{"compound": "Er5Ge3C", "space_group": "P63/mcm", "method": "r²SCAN, for the best-conducting or the mean polarisation", "remark": "above a zero of ε1 at 0.77 eV that is too damped to count", "lowest plasmon energy ħω_p (highest-conductivity or averaged polarization) [eV]": 15.70}
{"compound": "NaReO4", "space_group": "I41/a", "method": "HSE06, on the structure from r²SCAN+rVV10", "electronic contribution to the relative permittivity at the HSE06 level": 2.95}
{"compound": "magnesium indium sulfide", "space_group": "#91", "method": "hybrid DFT (HSE06)", "calculated band gap E_g [eV]": 2.11}
{"compound": "huanzalaite (magnesium tungstate)", "method": "perturbation theory (r²SCAN+U)", "ε_inf specified in the AMSET settings": 4.1}